DFT results

compound  symmetry  method  E_form [eV per atom]
Li5MnO6  C2/m, No. 12  r²SCAN+U  -1.7
wolframite-type scandium tantalate  -  r2SCAN meta-GGA  -3.5
Ag2CuMnO4  C2/m, No. 12  r²SCAN+U  -1.0
Li2BaSnS4  I-42m  DFT (PBE)  -1.3
CoCrVO5  C2/c, No. 15  r²SCAN+U  -2.1
Ca6Sn3S10  I-4m2  r2SCAN meta-GGA  -1.7
NaCrPO4  C2/c  r²SCAN+U+rVV10  -2.4
Bi4Fe6O15  R3m, No. 160  r²SCAN+rVV10  -1.5
Li7SbTe2  I4/mmm, No. 139  r²SCAN+rVV10  -1.0
Ba3CuCoVO8  Cm, No. 8  r²SCAN+U  -2.4
K2FeIO6  R-3m, No. 166  r²SCAN+U  -1.2
YAu4  I4/m  r2SCAN meta-GGA  -0.6